Simulation summary

formula; symmetry; system; method; remark; result
a-In-Ga-O (cation ratio In:Ga = 2:1); -; "O atom (neighbours Ga at 1.84 Å (which has 4 O), In at 2.08 Å (5 O), In at 2.19 Å (5 O); 2.13 Å from the defect) at an O vacancy (charge +2; the missing O was bonded to 2 In and 1 Ga; nearest metals Ga at 2.0 Å, In at 2.3 Å, In at 2.6 Å, Ga at 2.9 Å and Ga at 3.7 Å)"; HSE06 on r²SCAN geometries; "such values missed their lab check; a learned potential made the glass"; "¹⁷O QCC (C_Q) 6.35 MHz; EFG asymmetry parameter η 0.10"
amorphous In-Ga-Zn-O (In:Ga:Zn = 1:3:6); -; "Zn atom (neighbours O at 2.01, 2.01 and 2.02 Å; H at 1.75 Å; nearest metal Ga at 2.86 Å; 1.75 Å from the defect) at an O vacancy holding two H (charge 0; as two H on metals; the missing O was bonded to 1 Ga and 3 Zn; nearest metals Ga at 1.6 Å, Zn at 2.1 Å, Zn at 2.2 Å, Zn at 2.7 Å and Zn at 3.4 Å)"; HSE06 on r²SCAN geometries; "such values missed their lab check; a learned potential made the glass"; "zinc-67 quadrupolar coupling C_Q 45.2 MHz; EFG asymmetry parameter η 0.14"
HfSSe on ZrS2 with the Se plane at the interface (Se-Hf-S upward), AbC CbA stacking; -; stacking listed bottom to top, anions in uppercase, layers strained to a common in-plane lattice constant; LDA; not checked against measurements; "E_tot − E_tot(AbC AcB stacking) 57.35 meV per unit cell; vdW gap d_vdW (atomic plane to atomic plane) 3.409 Å; ΔV (top vacuum − bottom vacuum) 174.7 mV"
initially adsorbate-free W(110) slab with O added at an areal density of 1.2 nm⁻²; -; recoil ejection of WO from the surface, single trajectory, E_recoil = 11.56 eV, whole-group kick of WO (shared ligands counted) outward along the surface normal, 10 W-W + 2 O-W anchoring bonds, W depth 1.16 Å below the highest atom, 0.85 nm² cell at 0 K; r²SCAN molecular dynamics; -; "ΔPE at 16.13 fs 1.48 eV; ΔPE at 33.46 fs 3.29 eV; ΔPE at 54.46 fs 4.69 eV; ΔPE at 78.46 fs 6.83 eV; ΔPE at 105.46 fs 7.99 eV; ΔPE at 138.46 fs 9.45 eV"
amorphous In-Ga-Zn-O (In:Ga:Zn = 4:1:1); -; "O atom (bonded to 3 In and 1 Ga; 3.32 Å from the defect) at an O vacancy (charge 0; the missing O was bonded to 3 In; nearest metals In at 1.5 Å, In at 2.3 Å, In at 2.8 Å, In at 3.8 Å and In at 3.9 Å)"; LAK on r²SCAN geometries; "such values missed their lab check; a learned potential made the glass; includes a lasting rearrangement of the glass"; ¹⁷O QCC (C_Q) -2.91 MHz
clean Ir(111); -; gain peak (mostly the symmetric C-H stretch of CH2 bonded to two C) in the infrared difference spectrum (after less before, reacting groups only, field normal to the surface, 20 cm-1 line width) of the step Ru(EtCp)2 → C14H17Ru* + H* (Ru(EtCp)2 dissociates at a C-H bond of an ethyl's CH3), 1.0 nm² surface cell; r²SCAN+rVV10; "not checked against measurements; the product may have lower forms"; IR intensity gained per cell (single-line equivalent at equal height) 4.7 km/mol
homogeneous gas reaction MoO2Br2 + HBr → MoO(OH)Br3 (addition route); -; -; CCSD(T)//ωB97X-D3(BJ); "not checked against measurements; part of the path wasn't followed, so the barrier may be higher; its basis overbinds saddles with such heavy atoms, so the barrier is probably too low"; enthalpy of activation at 298 K (singlet pathway, from separated reactants) 61.0 kJ mol⁻¹
diamond-cubic Ge; Fd-3m; Bi on Ge's site next to interstitial F, at the measured lattice, charge 0, C3v symmetry, local vibrational mode: the only one, mainly a stretch of Ge-F; PBEsol; "the cell may be too small; may depend on the cell's size and k-points"; harmonic frequency 341 1/cm
gaseous Mn(MeCp); -; name: (methylcyclopentadienyl)manganese; binary-encounter-Bethe (BEB) theory on G0W0 levels//ωB97X-D3(BJ); not checked against measurements; "maximum of the total ionization cross section σ_ion(E) for electron collisions 18.8 Å²; electron energy at which the ionization cross section peaks 72 eV"
bare Ag(111); -; ordered monolayer of the carboxylic acid C13H23F3O2 (R-COOH → RCOO* + ½ H2, R = 12,12,12-trifluorododecyl), 3.47 molecules per nm², 1 per cell; optB88-vdW on rev-vdW-DF2 geometries; "this kind of calculation missed its lab check; such changes were mostly too negative; noisy by about 0.05 eV"; change in work function after coating (Δφ) 0.48 eV
SnZn2O4; P4122; cobalt at an interstitial site; HSE06; "a lower state may be missing; less sure for a partly filled d or f shell; the host's gap may be too narrow; the guest may have taken a host atom's site; this method missed its lab check"; "ε(2+/3+) − Ev 1.35 eV; Ec − ε(2+/3+) 1.96 eV"
Si2Cl6 adsorbed on Si-terminated IrSi(011) (axes b < a < c) precovered with 3.8 PF3 per nm²; -; supercell area of 1.57 nm²; rev-vdW-DF2; this method missed its lab check on clean surfaces; "ΔE_ads (negative for stable adsorption) -0.51 eV; coverage-induced change in adsorption energy from the clean surface (positive if weaker) 0.05 eV"
Cu on an interfacial Si site (coincidence interface, Si-terminated CoSi2(111) / N-terminated WC-type TaN(0001)); -; 1 solute per 0.86 nm², 7:12 surface unit cell match, twist angle 10.9°, TaN strain -2.2% and -2.2%; RPBE; "the same calculation in r2SCAN missed its lab check; an idealized interface, with no sites tried inside the TaN; a lower structure may exist; the clean interface may be only metastable; the conductor would break within itself first; the fracture surfaces are metastable"; Rice-Wang ΔW_sep per solute, solute retained on the cleaved CoSi2 surface (< 0 embrittling) 0.82 eV
H_O-doped TiO2 anatase (I41/amd) at 0.781% O-site occupancy (4.6×10^20 cm^-3); -; periodic neutral impurities, r2SCAN lattice of the undoped host, spin-orbit coupling neglected; LAK on r²SCAN geometries; the same calculation in HSE06 missed its lab check; "EF − EV 2.980 eV; electron optical effective mass 0.848 m_0; bare plasma energy 0.862 eV"
ZnInGaO4; R3m; Gd on Zn's site, ordered model, charge +1, no free-carrier scattering, averaged over directions; r²SCAN + T-matrix and Boltzmann transport; "this method missed its lab check on dopants that give free carriers; the defect's scattering is probably a little low; the real, disordered material conducts heat much less well"; "κ_lat(300 K) at a defect concentration of 1×10¹⁷ cm⁻³ 24.0 W/m·K; phonon heat conductivity for 1 × 10¹⁸ defects per cubic centimetre at 300 K 23.7 W/m·K; phonon thermal conductivity at 300 K and a defect density of 1 × 10¹⁹ cm⁻³ 22.0 W/m·K; phononic thermal conductivity at 300 K with 1 × 10²⁰ defects per cubic centimeter 16.0 W/m·K; lattice thermal conductivity (LTC) with 1 × 10^21 defects/cm^3 at T = 300 K 8.09 W/m·K"
a Si dangling bond (backed by two Si and one O) near the interface of SiO2 on Si(001) (model 3); -; 0.7 Å into the Si from interface 2, total charge +1, reaction: Si-H + H in a bond of the channel → bare Si + H2; HISS + transition-state theory with a kT/h prefactor; "one path at one site in one model; the H2 is bound to the site; the same calculation in HSE06 missed its lab check"; "log₁₀ of the forward reaction rate (s⁻¹) including zero-point energy at 125 °C -2.4; log₁₀ of the forward reaction rate (s⁻¹) including zero-point energy at 400 °C 4.1; log10(k_reverse [s⁻¹]) at 125 °C, incl. ZPE 3.1; log10(k_reverse [s⁻¹]) at 400 °C, incl. ZPE 7.4"